{"formula": "Pd3(AsO4)2", "sg": "P-1", "case": "at T = 600 K", "xc": "r²SCAN", "frequency below which phonons contribute 50% of κL [1/cm]": 50, "frequency below which phonons contribute 90% of κL [1/cm]": 140}